Cu3GeTe2 [P63/mmc] by rev-vdW-DF2 → density of states within about 0.4 eV of the Fermi level 0.329 states/eV per atom
Hf2Fe2Ir2InGa [P-4m2, no. 115], same cell size and shape as Hf2Fe2Ir2AlGa by PBEsol → density of states within about 0.4 eV of the Fermi level 0.339 states/eV per atom
NbW3S7Se [P3m1, no. 156], pressurized to 2 GPa by r2SCAN+rVV10 → density of states within about 0.4 eV of the Fermi level 0.200 states/eV per atom
In5GaP2As4 [P4mm, no. 99] by HSE12s → density of states within about 0.4 eV of the Fermi level 0.397 states/eV per atom
Sr2Mg2SiGe [P2_1/m, no. 11] by vdW-DF-cx → density of states within about 0.4 eV of the Fermi level 0.145 states/eV per atom
ZrCoSi [Pnma, no. 62] by optPBE-vdW → density of states within about 0.4 eV of the Fermi level 0.744 states/eV per atom
FeCo3Pd4Ni6 [Pm, no. 6] by r2SCAN → density of states within about 0.4 eV of the Fermi level 0.954 states/eV per atom, spin polarisation near the Fermi level -68.94 %, largest spin moment on one atom 3.194 μB
Cu2CrSe4 [C2, no. 5] by r2SCAN+rVV10 → density of states within about 0.4 eV of the Fermi level 0.469 states/eV per atom, spin polarisation near the Fermi level 45.91 %, largest spin moment on one atom 1.053 μB
SnPt3Te8 [P2/m, no. 10] by r2SCAN → density of states within about 0.4 eV of the Fermi level 0.341 states/eV per atom
Sr3LiPd3 [Cmcm], +5.4% shear strain between [010] and [100] by r2SCAN+SOC → density of states within about 0.4 eV of the Fermi level 0.406 states/eV per atom
HfTiCr4 [Pmma], -1.5% uniaxial strain along [100] by PBEsol → density of states within about 0.4 eV of the Fermi level 0.698 states/eV per atom, energy relative to the unstrained cell 1.921 meV/atom, uniaxial stress, positive in tension -2.953 GPa
Pt9AuSn2 [P4/mmm, no. 123], +3% biaxial (001) strain at constant perpendicular cell length by PBEsol → density of states within about 0.4 eV of the Fermi level 0.860 states/eV per atom, energy relative to the unstrained cell 40.17 meV/atom, mean in-plane stress, positive in tension 12.50 GPa
Mo2WMn6Si3 [C2/m, no. 12] by HISS → density of states within about 0.4 eV of the Fermi level 0.071 states/eV per atom
NbW3SSe7 [P3m1, no. 156], pressurized to 1.5 GPa by r2SCAN+D3(BJ) → density of states within about 0.4 eV of the Fermi level 0.215 states/eV per atom
LaCoGe [P4/nmm, no. 129], NSP calculation by HSE06 → density of states within about 0.4 eV of the Fermi level 0.867 states/eV per atom
Ta2Ag9Ni [I4/mmm, no. 139], ordered, space group I4/mmm, 67% unlike pairs by HSE06 → density of states within about 0.4 eV of the Fermi level 0.452 states/eV per atom, spin polarisation near the Fermi level 5.20 %, largest spin moment on one atom 1.808 μB